Within PBEsol, K2AgF5 in P4/mmm is found to have an electronic density of states near the Fermi level (within about 0.4 eV) of 0.433 states/eV per atom. Within PBEsol+SOC, Sr<sub>4</sub>CdInSi<sub>2</sub> in No. 25 (superlattice with a 1 + 1 repeat) is found to have an electronic density of states near the Fermi level (within about 0.4 eV) of 0.618 states/eV per atom.